According to r²SCAN, a (101)-oriented tetragonal SnTaHf surface (I4/mmm, tetragonal) (Sn termination above Ta) has a workfunction of 4.68 eV.
At the r²SCAN level, the (001) surface of Pd3Se (Cmcm) (ending in half a plane of Pd over Pd2Se) shows a workfunction of 4.72 eV.
According to r²SCAN, a (010)-oriented orthorhombic dihafnium nitride surface (Pnnm, orthorhombic) (a half-occupied layer of N termination above Hf) has a workfunction of 3.94 eV.
At the r²SCAN level, a (010)-oriented orthorhombic TlPr2 surface (Pmmn, orthorhombic) (Pr termination above Pr2Tl2) shows a workfunction of 2.64 eV.
At the r²SCAN level, a (112)-oriented tetragonal GaNi2Ti2Sb surface (I-42d, tetragonal) (Ti termination above Ti and 2 Ni) shows a workfunction of 3.62 eV.
According to r²SCAN, a (0001)-oriented C14 Fe2Hf surface (P6_3/mmc, hexagonal) (a half-occupied layer of Hf termination above 3 Fe) has a workfunction of 3.41 eV.
According to r²SCAN, the (103) surface of V7O13 (P-1) (ending in half a plane of O over half a plane of O and O) has a workfunction of 5.13 eV.
At the r²SCAN level, a (0001)-oriented rhombohedral Al2Cr5C3 surface (R-3m, rhombohedral) (Al termination above Cr and C) shows a workfunction of 4.33 eV.
According to r²SCAN+rVV10, the (11-20) surface of Y6FeSb2 (P-62m) (ending in Y over 2 Y) has a workfunction of 3.16 eV.
According to r²SCAN, a (10-10)-oriented hexagonal Sc4As3Te surface (P6_3/mmc, hexagonal) (Sc2As2Te termination above Sc4As2) has a workfunction of 4.16 eV.
According to r²SCAN, the (101) surface of Nd2Ni2Al (Immm) (ending in Nd over 2 Ni) has a workfunction of 2.42 eV.
According to r²SCAN, the (001) surface of PrNi2In (Pmma) (ending in In over Pr) has a workfunction of 3.68 eV.
According to r²SCAN, a (100)-oriented monoclinic Cr3Se4 surface (Cr termination above Se) has a workfunction of 5.50 eV.
At the r²SCAN level, a (100)-oriented tetragonal In3Ir surface (P4_2/mnm, tetragonal) (IrIn2 termination above IrIn2) shows a workfunction of 3.94 eV.
At the r²SCAN level, a (10-10)-oriented hexagonal titanium monophosphide surface (P6_3/mmc, hexagonal) (P (out of Ti2P) termination above 2 Ti (out of Ti2P) and 2 P) shows a workfunction of 4.42 eV.
At the r²SCAN level, the (110) surface of CuTe2 (Pa-3) (ending in half a plane of Te over CuTe, Te and CuTe) shows a workfunction of 5.01 eV.